First-principles data

When tetragonal CoPtFe$_6$ (space group P4/mmm) (under biaxial strain of +3% in the (110) plane) is calculated with DFT (PBE), the density of states within about 0.2 eV of the Fermi level is 0.590 states/eV per atom, the spin polarisation near the Fermi level is -46.25 % and the largest spin moment on one atom is 2.837 μB.
When TiIrO4 (space group Cmmm) (+1.5% uniaxial strain along [001], other dimensions held) is calculated with MACE-MPA-0 (machine-learned potential), the energy relative to the unstrained cell is 2.879 meV/atom and the uniaxial stress, positive in tension is 5.501 GPa.
We ran DFT (r2SCAN) on a two-dimensional structure of WSe$_2$ and found that its mean distance to the nearest neighbour is 2.534 Å, its height between the outermost atoms is 3.322 Å, its lattice constant a is 3.315 Å and its mean distance from the Se site to its 3 nearest neighbours is 2.534 Å.
When orthorhombic CSi$_2$O$_6$ (space group C222) is calculated with DFT (PBE) (remark: doubtful), the hole mass (harmonic mean over directions) is 2.442 m_e.
When cubic ZnCdPdEu (space group F$\bar{4}$3m) is calculated with MACE-MPA-0 (machine-learned potential), the energy of formation is -0.37 eV per atom.
When trigonal Al$_2$InGaO$_6$ (space group P$\bar{3}$m1) is calculated with DFT (PBEsol), the static permittivity is 12.0.
We ran DFT (PBEsol) on monoclinic AlNiLi$_2$O$_4$ (space group C2/m) and found that its shortest distance from Ni to its first shell of neighbours is 1.924 Å and its longest distance from Ni to its first shell of neighbours is 1.968 Å.
We ran GLLB-SC on monoclinic SiWO$_5$ (space group Pm) (remark: doubtful) and found that its mean electron mass is 2.08 electron masses.